Calculated properties

With rev-vdW-DF2, we obtain for the In_Mo defect in 3R-molybdenum(IV) sulfide (R3m) (substituted fraction x = 1/12) a theoretical widest band gap in the vicinity of the Fermi level of 0.715 eV and a theoretical energy gap between occupied and unoccupied states of 0.000 eV.
Calculations on α-tungsten diphosphide with DFT (PBEsol) yield a shortest nearest-neighbor distance of 2.187 Å.